Computed values

- hexagonal Laves phase TaFe2: DFT (PBEsol) (remark: doubtful) average DOS within approximately ±0.4 eV of the Fermi level 1.271 states/eV per atom, spin polarization near EF -0.23 %, max. atomic spin moment ms 0.821 μ_B
- B3AlP2As2 in No. 8, (010) surface plane, 8.5 Å slab: DFT-LDA calculated Eg (direct) 0.463 eV
- TiMo4 in No. 87, (110) surface plane, 5.0 Å slab: DFT-LDA (remark: doubtful: it includes the strain energy of another functional's geometry) surface energy γ 3.7 J/m^2
- CdMgSe2 in No. 26: r2SCAN meta-GGA calculated bandgap 2.2 eV
- Cu3Au-type La3In, (111) surface plane, 11.7 Å slab: DFT (PBEsol) (remark: doubtful) average DOS within approximately ±0.2 eV of the Fermi level 1.290 states/eV per atom
- MnNiCl4 in No. 65, Ga incorporated on the Ni sublattice (Ga_Ni), 1/4 substitution: DFT (PBE) (remark: doubtful: the moment doesn't fit the electron count, so bands are partly filled on this k-mesh) calculated widest gap in the density of states around EF 0.409 eV, calculated energy gap between occupied and unoccupied states 0.000 eV
- zinc-blende HfC in F-43m, (110) surface, 14.3 Å film: HSE06 hybrid DFT calculated bandgap 0.8 eV
- InAlAs2 in No. 156: HSEsol calculated bandgap 1.3 eV
- anatase-type tin dioxide in No. 141, Bi incorporated on the Sn sublattice (Bi_Sn), 1/10 substitution: revTPSS (remark: doubtful: it includes the strain energy of another functional's geometry) ΔE_sub 2.8 eV
- TiWCP in No. 160, (11-20) surface plane, 4.7 Å slab: r2SCAN meta-GGA vacuum work function 4.4 eV
- Zr4CAs4 in No. 139, (100) surface plane, 4.6 Å slab: DFT (PBEsol) ionization energy 4.3 eV
- In3P2As in No. 156, (11-20) surface plane, 8.4 Å slab: r2SCAN meta-GGA ionization energy 5.3 eV